HISS gives BaCaCu2P2 (P-3m1) (remark: doubtful) a theoretical E_g (direct) of 1.218 eV.

PBEsol predicts that BaSrAsI (R3m) (remark: doubtful) has a static dielectric constant κ of 12.8.

HSE06 gives NbMo2Se2Te4 (P3m1) (at 3 GPa) a near-Fermi-level density of states (DOS, window half-width ≈ 0.2 eV) of 0.328 states/eV per atom.

r2SCAN+D4 gives Ag2Al2STeSe2 (C2) (+1% equibiaxial strain in (001), other strain components zero) a theoretical E_g of 1.75 eV.

PBEsol predicts that Cs2SnCl4IBr (I4mm) has a compression modulus of 11 GPa.

PBEsol predicts that Bi2Sb4O8S (P-1) has an average high-frequency dielectric constant of 7.230 and a static refractive index n(0) averaged over directions of 2.689.

r2SCAN gives Nb4C2SiSn (P-6m2) a mean atomic volume of 14.9 Å³/atom.

LAK predicts that V4Si3Ge (R3) (remark: doubtful: it includes the strain energy of another functional's geometry) has a formation energy referenced to the P213 phases of VGe and VSi of 7.747 meV atom⁻¹.

HSE06 predicts that Al2AsSbO8 (Cmmm) has an E_f of -2.08 eV atom⁻¹.

SCAN+rVV10 gives LuCoC2 (Amm2) (sheared by +1.5% between the [001] and [010] axes) a near-Fermi-level density of states (DOS, window half-width ≈ 0.2 eV) of 0.348 states/eV per atom, an energy difference ΔE with respect to the unstrained lattice of 1.136 meV atom⁻¹ and a shearing stress of 2.252 GPa.

PBEsol gives CaF2-type CoSi2 ([111] axis strained uniaxially by -1%) a near-Fermi-level density of states (DOS, window half-width ≈ 0.2 eV) of 0.341 states/eV per atom, a mean carrier speed at the Fermi energy of 7.494 10⁵ m/s, a ħω_p (directional average) of 6.445 eV, an unscreened plasma energy in the basal plane of 6.418 eV, an intraband plasma frequency ω_p (E ∥ c) of 6.500 eV and a ρ_0λ averaged over transport directions of 9.313 10⁻¹⁶ Ω m². In experiments on unstrained CoSi2 (Fm-3m), the plasma energy is 5.8 eV (optical).

r2SCAN gives Ta2WCu (Fm-3m) an E_f of 0.11 eV atom⁻¹.

PET-OMAD-S (machine-learned potential) gives MgAgAl (Cmcm) a mean atomic volume of 18.2 Å³/atom.

BEEF-vdW gives Ti5Rh (P4/mmm) an E_f of -0.26 eV atom⁻¹.

PBEsol gives K4Cu4SeS3 (Imm2) (+2.4% equibiaxial strain in (010), other strain components zero) an energy difference ΔE with respect to the unstrained lattice of 11.91 meV atom⁻¹ and a mean biaxial stress (tension positive) of 3.439 GPa.

r2SCAN predicts that SrRu2GeP (I4mm) has a near-Fermi-level density of states (DOS, window half-width ≈ 0.2 eV) of 0.442 states/eV per atom, a ħω_p (directional average) of 3.950 eV, an unscreened plasma energy in the basal plane of 3.615 eV, an intraband plasma frequency ω_p (E ∥ c) of 4.545 eV, a ρ_0λ averaged over transport directions of 16.59 10⁻¹⁶ Ω m² and a bulk resistivity × MFP, basal plane of 19.28 10⁻¹⁶ Ω m².

HSE06 predicts that BaAg2SnS4 (I222) ([010] axis strained uniaxially by -3.6%) (remark: without LO-TO splitting) has a maximum zone-center phonon frequency (no LO-TO splitting) of 359 cm-1.

SCAN predicts that KRbMg2Ag2Te4 (C222) has an E_f of -0.86 eV atom⁻¹.

evGW@r2SCAN gives MgSiO3 (R32) a theoretical E_g of 8.95 eV. Experimentally, MgSiO3 (enstatite, Pbca) has a band gap of 8.8 eV (300 K, normal-incidence specular reflectance).

r2SCAN+D3(BJ) gives YHBrI (R3m) a mean atomic volume of 24.4 Å³/atom.

PET-OMat-S (machine-learned potential) gives SrCaO4 (C2) (+1.5% biaxial strain parallel to (001)) a minimum optical phonon frequency ω_min at the Γ point (imaginary modes negative) of 124.9 cm-1, a mean κ_lat (T = 300 K) of 4.231 W m-1 K-1 and a lattice thermal conductivity (κ_xx + κ_yy + κ_zz)/3 at room temperature with one isotope per element of 4.245 W m-1 K-1.

PBEsol gives SrCa2Mg6N6 (P-31m) a compression modulus of 105 GPa.

HISS predicts that 3R-CuInO2 has a theoretical E_g of 2.67 eV.

HISS+SOC predicts that MgAg2SnTe4 (I-4) has a mean atomic volume of 33.5 Å³/atom.